r2SCAN+rVV10 gives Ni_5 cluster on TiN(111) with F at 100% of the next-layer N sites (most stable structure that is 3D or stands on the surface) (remark: an idealized termination) a shortest Ni-Ni distance in the cluster of 2.25 Å, a min. distance to a surface fluorine atom of 2.01 Å, an overall charge state of the cluster from Bader charge analysis of 0.62 e, a cluster net spin magnetic moment from Hirshfeld analysis of 4.7 Bohr magnetons and an E_adh (vs. isolated cluster at its as-adsorbed geometry, positive if bound) of 1.31 eV.